{"compound": "MnP-type FeAs", "space_group": "#62", "system": "+1.2% biaxial strain in the (010) plane", "experimental value": "unstrained FeAs (MnP type, Pnma): ordered moment = 0.5 μB (for Fe, double-helical spin order)", "method": "WC", "highest spin magnetic moment among all atomic sites [μB]": 1.341}
{"compound": "CsNiBO3", "space_group": "#19", "method": "PBE+U", "highest spin magnetic moment among all atomic sites [μB]": 1.780}
{"compound": "MnIn2O4", "space_group": "#227", "system": "+1.5% biaxial strain in the (001) plane, other dimensions held", "method": "AM05+U", "highest spin magnetic moment among all atomic sites [μB]": 4.603}
{"compound": "GdGa3B4O12", "space_group": "R32", "method": "DFT (PBE)", "highest spin magnetic moment among all atomic sites [μB]": 6.783}